MgGa2GeO6 (P21/c)
functional: r2SCAN
mass density: 5.18 g cm⁻³
energy above the convex hull of competing phases: 9 meV per atom
crystal binding energy relative to isolated atoms: 5.04 eV/atom

NiGa2ZrN4 (P3m1)
functional: r2SCAN
mass density: 6.42 g cm⁻³
energy above the convex hull of competing phases: 86 meV per atom
crystal binding energy relative to isolated atoms: 5.17 eV/atom
N(EF): 0.13 per eV per atom